crystal; case; method; remark; result
a shorted capacitor of wurtzite Al0.67Sc0.33N (0001) between Ti-ended TiN(111) electrodes; 8 cation planes thick, ordered alloy with zigzag chains of the rarer cation, rock-salt TiN strained to fit the film, abrupt single-domain model, with Sc in place of all the outermost cations at its top interface, at the top electrode; PBEsol on r2SCAN+rVV10 geometries; "the same calculation in r2SCAN+rVV10 missed its lab check; the electrode is strained by up to 5.6%; carriers spilled into the film in r2SCAN+rVV10, so barriers and fields reflect a pinned band edge, not the interface; includes any change in the interface's bonding"; change in the electron barrier on polarization switching (pointing away from the electrode minus toward it) -1.76 eV
Mo(110)/wz-Al0.67Sc0.33N(0001)/Mo(110) heterostructure under short-circuit conditions; 8 cation planes thick, ordered alloy with zigzag chains of the rarer cation, bcc Mo strained to fit the film, single domain, with 1/3 O added for each outermost cation at its top interface, at the bottom electrode; PBEsol on r2SCAN+rVV10 geometries; "the same calculation in r2SCAN+rVV10 missed its lab check; an interface reacted; includes any change in the interface's bonding"; change in the electron barrier on polarization switching (pointing away from the electrode minus toward it) -0.40 eV
capacitor at V = 0 (film: wurtzite ZnO (0001), both electrodes: ZrN (111) with Zr termination); t = 8 cation layers, B1 ZrN strain-matched to the film, single-domain state; LDA on r2SCAN+rVV10 geometries; "the same calculation in r2SCAN+rVV10 missed its lab check; an interface reacted; sensitive to the k-mesh; a band edge is near the Fermi level in r2SCAN+rVV10, so carriers may spill into the film; includes any change in the interface's bonding"; change in the electron barrier on polarization switching (pointing away from the electrode minus toward it) 0.01 eV
ferroelectric o-phase (Pca21) Hf0.5Zr0.5O2 (001) layer between two grounded Mo (110) contacts; 8 cation planes thick, ordered alloy, bcc Mo strained to fit the film, abrupt single-domain model, polarization counted from cubic fluorite, with V in place of all the outermost cations and 1/2 O added for each outermost cation at its top interface, at the bottom electrode; LDA on r2SCAN+rVV10 geometries; "the same calculation in r2SCAN+rVV10 missed its lab check; sensitive to spin; includes any change in the interface's bonding"; change in the electron barrier on polarization switching (pointing away from the electrode minus toward it) 0.20 eV
ferroelectric o-phase (Pca21) Hf0.5Zr0.5O2 (001) layer between two grounded O-terminated RuO2 (100) contacts; 8 cation planes thick, ordered alloy, rutile RuO2 strained to fit the film, abrupt single-domain model, polarization counted from cubic fluorite, with 1/2 O removed and 1/2 N added for each outermost cation at its top interface, at the bottom electrode; spin-polarized r2SCAN+rVV10 on geometries relaxed without spin; "the same calculation in r2SCAN+rVV10 missed its lab check; an electrode reconstructed; sensitive to spin; includes any change in the interface's bonding"; change in the electron barrier on polarization switching (pointing away from the electrode minus toward it) 1.97 eV
ferroelectric o-phase (Pca21) Hf0.5Zr0.5O2 (001) layer between two grounded Ti-terminated TiN (111) contacts; 8 cation planes thick, ordered alloy, rock-salt TiN strained to fit the film, abrupt single-domain model, polarization counted from cubic fluorite, with 1/2 H added for each outermost cation at its top interface, at the bottom electrode; r2SCAN+rVV10; "this method missed its lab check; includes any change in the interface's bonding"; "change in the electron barrier on polarization switching (pointing away from the electrode minus toward it) 0.60 eV; effective screening length 0.050 Å"
Pt(111)/wz-AlN(0001)/Pt(111) heterostructure under short-circuit conditions; 8 cation planes thick, fcc Pt strained to fit the film, abrupt single-domain model, with 1/3 N removed for each outermost cation at its top interface, at the bottom electrode; PBEsol with a finer k-mesh on r2SCAN+rVV10 geometries; "the same calculation in r2SCAN+rVV10 missed its lab check; an electrode reconstructed; includes any change in the interface's bonding"; change in the electron barrier on polarization switching (pointing away from the electrode minus toward it) 0.00 eV
a shorted capacitor of polar (Pca21) HfO2 (111) between Ru(0001) electrodes; 6 cation planes thick, hcp Ru strained to fit the film, abrupt single-domain model, polarization counted from cubic fluorite, with 1 O added for each outermost cation at its top interface, at the bottom electrode; r2SCAN+rVV10; "this method missed its lab check; includes any change in the interface's bonding"; "change in the electron barrier on polarization switching (pointing away from the electrode minus toward it) -0.17 eV; effective screening length -0.023 Å"
ferroelectric t-PbTiO3(001) (P4mm) between (001)-oriented iridium plates with no voltage across them; 16 cation planes thick, ending in TiO2 below and PbO above, fcc Ir strained to fit the film, abrupt single-domain model, at the top electrode; LDA on r2SCAN+rVV10 geometries; "the same calculation in r2SCAN+rVV10 missed its lab check; carriers spilled into the film in r2SCAN+rVV10, so barriers and fields reflect a pinned band edge, not the interface; includes any change in the interface's bonding"; change in the electron barrier on polarization switching (pointing away from the electrode minus toward it) -0.18 eV